glassy MgSiO$_{3}$, reaction Mg-O + H2 → Mg-H + H-O of one molecule with one Mg-O bond, at one 2.02 Å bond picked for a low product, with the attacked Mg bonded to 5 O, and the leaving O to 1 Si and 2 Mg at angles of 91° and 137° to the bond / transition-state theory on r2SCAN+rVV10 (remark: not checked against measurements; a learned potential made the glass; other bonds change too; the search is unsure in glasses with a metal; no tunnelling or back reaction) / log10 of the first-order rate constant in s⁻¹ at 400 °C for a molecule adjacent to the bond: -4.3 / log10 of the first-order rate constant in s⁻¹ at 900 °C for a molecule adjacent to the bond: 2.6
reaction MoH2Cp2* → MoHCp2* + H* on Mo(321) precovered with 6.6 CO per nm², 1.67 nm² cell / harmonic transition-state theory on rev-vdW-DF2 (remark: this method missed its lab check on clean surfaces' barriers; an adsorbate's ring lies on the surface, and has nearly left its metal; may be too fast, as any rise to the separated fragments isn't counted) / log10(k$_{f}$/s⁻¹) at 200 °C: 9.3 / log10(k$_{f}$/s⁻¹) at 300 °C: 10.0 / log10(k$_{f}$/s⁻¹) at 400 °C: 10.5
amorphous Ga-Zn oxide (Ga:Zn = 1:1), O atom (bonded to 1 Ga and 3 Zn; 3.17 Å from the defect) at an O vacancy (charge 0; the missing O was bonded to 1 Ga and 2 Zn; nearest metals Ga at 1.4 Å, Zn at 1.5 Å, Zn at 1.8 Å, Ga at 3.3 Å and Ga at 3.4 Å) / DFT-r2SCAN (remark: not checked against measurements; a learned potential made the glass; with the core hole its sign may differ) / O 1s BE shift (initial state only) vs. mean O BE of the defect-free film: 0.44 eV / initial-state contribution to the O 1s binding energy shift, referenced to the same atom with no defect present: -0.04 eV
α-cristobalite SiO$_{2}$(101) with a single-silanol density of 4.9 nm⁻², band of the Si-O stretch of OH bonded to Hf and Si (one mode per cell) at the reacting site before the step O-HfCl3* + H2Se → O-HfCl2(SeH)* + HCl (earlier: HfCl4 binds at O-H and loses Cl as HCl), 1.6 nm² cell / DFT-PBEsol (remark: such values missed their lab check in r2SCAN+rVV10; less sure, as it couples to atoms that were held) / harmonic frequency ω: 809 cm⁻¹